At the DFT (PBEsol) level, the (101) face of Br2Cl4K2S [I4/m, tetragonal] (5.7 Å thick layer) shows an ionisation energy of 6.40 eV. According to DFT (PBEsol), the (11-20) surface of La2NiZnO6 [R-3] (5.5 Å film) has an ionisation energy of 6.04 eV. At the HISS level, the (100) face of melilite-type Ba2CuGe2O7 (12.7 Å thick layer) shows an ionisation energy of 5.68 eV. At the HSE12s level, a sheet of PbCN2 [Pnma] (1 layer) shows an ionisation energy of 5.03 eV. According to DFT (r2SCAN), a freestanding sheet of I6InY has an ionisation energy of 6.83 eV. At the MS1 level, the (001) face of BiRhSe [P213, cubic] (12.6 Å thick layer) shows an ionisation energy of 4.62 eV. At the DFT (r2SCAN) level, the (11-20) surface of RbPtO6I [P312] (5.2 Å film) shows an ionisation energy of 6.19 eV. According to DFT (r2SCAN), the (100) face of BiLiSr [P4/nmm, tetragonal] (4.8 Å thick layer) has an ionisation energy of 3.05 eV. At the LDA+SOC level, the (11-20) face of Ag2CaS2 [P-3m1, trigonal] (6.2 Å thick layer) shows an ionisation energy of 4.83 eV. At the hybrid DFT (HSE06) level, the (110) face of PRbS3 [Immm, orthorhombic] (21.4 Å thick layer) shows an ionisation energy of 5.85 eV. At the HISS+SOC level, the (001) face of AgScTe2 [P-421m, tetragonal] (9.1 Å thick layer) shows an ionisation energy of 5.95 eV. At the hybrid DFT (HSE06) level, lead-site tin (Sn(Pb)) in a sheet of I2Pb (sublattice concentration 1/12) shows an ionisation energy of 6.63 eV.